Calculated properties

Q: What does transition-state theory on optB88-vdW//r²SCAN+rVV10 (no better than guessing on published processes) give for the initial uptake of MoCl5 with no inhibitor on bare Mo(110) versus α-cristobalite SiO2(101) with 4.9 Cl per nm² (precursor at 10 Pa) (remark: r2SCAN+rVV10 missed its lab check on sticking probabilities; first steps on ideal surfaces, not a film's selectivity; this approach missed its lab check on selectivity; uptake on Mo(110) may be too high)?
A: The log10 of the uptake rate on Mo(110) over that on chlorinated cristobalite (250 °C) is 14.2.